First-principles data

When the complex formed by an As-for-Si substitution and an interstitial H atom (As_Si–H_i) in 4H-SiC (h configuration on the Si sublattice, M(q = +2) = 0 μ_B, M(q = +1) = 1 μ_B, with the q = +1 state metastable) is calculated with r2SCAN + one-dimensional multiphonon theory with HSE06 coupling (remark: a lower electronic state was found; one charge is never the lowest (negative U); the pair isn't bound at some charges; one vibration describes it poorly; such values missed their lab check badly, and real capture can be far faster), the direct multiphonon capture cross-section at 300 K (hole capture at charge +1) is 3e-19 cm².
We ran HSE06 + one-dimensional multiphonon theory on the complex formed by substitutional Au and an interstitial Mn atom (Au_Si–Mn_i) in Si (total magnetization (μB): 4 for q = 0, 5 for q = -1) (remark: other routes probably dominate; such values missed their lab check badly, and real capture can be far faster) and found that its direct multiphonon capture cross-section at 300 K (electron capture at charge 0) is 2.3e-18 cm², its direct multiphonon capture cross-section at 150 K (electron capture at charge 0) is 2.7e-19 cm², its direct multiphonon capture cross-section at 450 K (electron capture at charge 0) is 7.3e-18 cm², its direct multiphonon capture coefficient at 300 K (electron capture at charge 0) is 4.7e-11 cm³/s and its activation energy of the capture cross-section near 300 K (electron capture at charge 0) is 0.08 eV.
We ran HSE06 + one-dimensional multiphonon theory on the complex formed by a Zn-for-Al substitution and an interstitial H atom (Zn_Al–H_i) in corundum (Al2O3) (total magnetization (μB): 2 for q = +2, 1 for q = +1) (remark: it has rearranged away from the named sites; one vibration describes it poorly; such values missed their lab check badly, and real capture can be far faster) and found that its direct multiphonon capture cross-section at 300 K (hole capture at charge +1) is 1.4e-21 cm², its direct multiphonon capture cross-section at 450 K (hole capture at charge +1) is 3.5e-20 cm², its direct multiphonon capture coefficient at 300 K (hole capture at charge +1) is 1.1e-14 cm³/s and its activation energy of the capture cross-section near 300 K (hole capture at charge +1) is 0.23 eV.
We ran DD-r2SCAN + one-dimensional multiphonon theory with HSE06 coupling on the complex formed by a F-for-N substitution and a Sc-for-Ga substitution (FN–ScGa) in GaN (total magnetization (μB): 1 for q = +1, 0 for q = 0) (remark: one charge is never the lowest (negative U); it has rearranged away from the named sites; such values missed their lab check badly, and real capture can be far faster) and found that its direct multiphonon capture cross-section at 300 K (hole capture at charge 0) is 7.8e-21 cm².